DFT-PBEsol gives a pseudomorphic Al film on the bare cubic TaN(100) surface (remark: the same calculation in r2SCAN+rVV10 missed its lab check on wetting; depends on the slab's thickness, as the crystal is unstable; a layer relaxed to another structure in this method; a soft, vacancy-free slab, unlike the real crystal; the slab's layers can slide, which moves energies by 0.2 eV) an energy cost per atom of growing monolayer 2 from strain-free bulk metal of 0.14 eV.
DFT-r2SCAN predicts that a Ga atom (bonded to 4 O; 2.81 Å from the defect) at interstitial H (charge +1; as a hydroxyl; nearest metals In at 2.4 Å, In at 2.7 Å, Zn at 2.8 Å, Ga at 2.8 Å and In at 2.9 Å) in amorphous InGaZnO₄ (remark: such values missed their lab check; a learned potential made the glass) has a ⁷¹Ga NMR quadrupolar coupling parameter C_Q of 10.0 MHz and an asymmetry parameter of the nuclear quadrupole interaction of 0.82.
optB88-vdW//rev-vdW-DF2 gives the reaction Rh(acac)(cod)* + O* → Rh(CH3C(O)CHC(CH2)O)(cod)* + OH* on Rh(211) (acac: acetylacetonate, cod: 1,5-cyclooctadiene) (remark: the same calculation in rev-vdW-DF2 missed its lab check) an E_act vs. separately adsorbed reactants of 1.01 eV.
ωB97M-V//ωB97X-D3(BJ) predicts that the gas-phase dissociation of the loosely bound Mo(CO)₅(N₂)⁻ complex into Mo(CO)₄(N₂)⁻ and CO (remark: not checked against measurements) has a ΔE_diss(0 K) of 1.01 eV.
DFT (LDA) predicts that polar orthorhombic (Pca21) ZrO₂ with Ti on 6.25% of the cation sites ((111) film at +2% biaxial strain, one quasi-random Zr30Ti2O64 cell, uniform polarization reversal through the tetragonal structure) (remark: the same calculation in r2SCAN+rVV10 missed its lab check; real films switch at far lower fields) has an intrinsic switching field from the maximum slope of the energy path, forward of 8.6 MV/cm and an intrinsic coercive field from the maximum slope of the switching path, backward of 8.9 MV/cm.
ωB97X-D3(BJ) gives gaseous Mo(PhEt)(CO)2⁻ (doublet, anion of: dicarbonyl(ethylbenzene)molybdenum) a charge on the Mo atom from Hirshfeld population analysis (HPA) of 0.19 e, a Hirshfeld charge on the ethylbenzene ligand of -0.54 e, a Hirshfeld charge on each CO ligand of -0.33 e, a Hirshfeld spin on Mo of 0.50, a Hirshfeld spin population on the ethylbenzene ligand of 0.14 and a Hirshfeld spin per CO of 0.18.
r²SCAN+rVV10 predicts that initially bare monoclinic ZrO2(-111), after adsorbing 0.8 HCl per nm² (1.33 nm² cell) has a mean net atomic charge (Bader) before modification, surface Zr that gains 1 added Cl neighbours of 2.65 e, a mean Bader charge of surface Zr bonded to 1 added Cl, after modification of 2.65 e, a starting mean length of the surviving Zr–O back bonds at surface Zr to which 1 added Cl will be bonded of 2.115 angstrom and a mean Zr–O back-bond length after modification, intact back bonds of surface Zr bonded to 1 added Cl of 2.168 angstrom.
r²SCAN+rVV10 predicts that the reaction O-H* + MoCl5 → O-MoCl4* + HCl at a full inhibitor layer of dichlorodimethylsilane (bound by SiMe2Cl2 + H* → SiC2H6Cl* + HCl; 3.6 per nm²), less one molecule per cell, on a-Al₂O₃ with a surface OH coverage of 7.2 per nm² (1.11 nm² cell) (remark: one patch of a glass that a learned potential made; the slab has a lower form) has a Bader partial charge on the reacting O atom in the transition-state structure of -1.14 e, a Bader partial charge on the reacting H atom in the transition-state structure of 0.54 e, a Bader partial charge on the reacting Mo atom in the transition-state structure of 2.20 e and a Bader partial charge on the reacting Cl atom in the transition-state structure of -0.58 e.
HSE06 on r²SCAN geometries gives an H atom (neighbours Ga at 1.64 Å (which has 4 O), Zn at 1.92 Å (4 O); nearest O at 2.42 and 2.48 Å) at interstitial H (charge -1; as H on metal; nearest metals Ga at 1.6 Å, Zn at 1.9 Å, Ga at 2.5 Å, Zn at 3.2 Å and Zn at 3.5 Å) in amorphous In-Ga-Zn-O (In:Ga:Zn = 1:3:6) (remark: such values missed their lab check, which had only other elements; a learned potential made the glass; usually not the lowest form at this charge) a ²H quadrupole coupling constant C_Q of 0.049 MHz and an asymmetry parameter of the nuclear quadrupole interaction of 0.74.
DFT-PBEsol predicts that P_Ti in alpha-titanium (space group P6₃/mmc, #194) (remark: this method missed its lab check) has a relaxation volume of -9.5 Å³, a dE_f/dε for biaxial strain in the (001) plane, tension positive of 77 meV/% and a strain derivative of the defect formation energy under uniaxial tension along [100] of 22 meV/%.
r²SCAN+rVV10 gives polar orthorhombic (Pca21) Hf₀.₅Zr₀.₅O₂ with Ce on 6.25% of the cation sites ((111) film at +2% biaxial strain, one quasi-random Hf15Zr15Ce2O64 cell, single domain, axis 1 the long one and 3 along the polarization as counted from fluorite) (remark: not checked against measurements) an e33 of -1.53 C/m2, an e31 of -2.44 C/m2, an e32 of -1.88 C/m2, an e15 of -0.37 C/m2 and an e24 of 0.69 C/m2.
HSE06 on r²SCAN geometries predicts that an O atom (bonded to 4 In at 2.13 to 2.30 Å) in amorphous In2O3 (defect-free, quenched sample 2) (remark: such values missed their lab check; a learned potential made the glass) has a ¹⁷O NMR quadrupolar coupling parameter C_Q of 2.37 MHz.
r²SCAN+rVV10 gives Pca2_1 ZrO₂:(La,Si) with 12.5% La and 6.25% Si on the cation sublattice and 3.12% charge-compensating V_O on the O sublattice (stress-free, one quasi-random Zr26La4Si2O62 cell) (remark: the polar phase is strongly distorted) an average AIM (Bader) charge of La of 2.16 e, an average AIM (Bader) charge of Zr of 2.68 e, an average AIM (Bader) charge of Si of 3.30 e and an average AIM (Bader) charge of O of -1.37 e.
r²SCAN + Landauer transport predicts that the W-W contact between bcc (110) faces with interfacial Cl at 12.3 at/nm² (listed from the bottom up, close-packed rows parallel) (remark: this method missed its lab check on sharp joins of pure metals; an idealized interface; a lower structure may exist) has a resistance–area product (RA) of 119 fΩ m², a mean electron reflectivity of 99.0 % and a Landauer conductance divided by cross-sectional area of 0.008332 ×10¹⁵ S/m².
DFT-HSE06 predicts that ScRuGe (space group P6̄2m, #189) (r2SCAN structure) has a mean Fermi velocity vF of 6.20 ×10⁵ m/s.
optB88-vdW//rev-vdW-DF2 predicts that *HfCl₃ → *HfCl₂ + *Cl on the Hf/N-terminated HfN(100) facet (remark: the same calculation in rev-vdW-DF2 missed its lab check; the program warned about an electronic state) has an activation energy from the adsorbed reactant of 0.33 eV.